[PBEsol] RbInF₂Cl₂ (space group No. 123): bulk modulus = 41 GPa
[r²SCAN] scandium indium nitride (ScIn₂N₃) (space group No. 164): calculated band gap = 1.6 eV
[PBEsol] indium aluminum oxide (InAlO₃) (space group No. 160) (remark: doubtful): hole mass (harmonic mean over directions) = 1.458 m_e
[AFQMC] NaBC (space group No. 194): cohesive energy = 4.951 eV/atom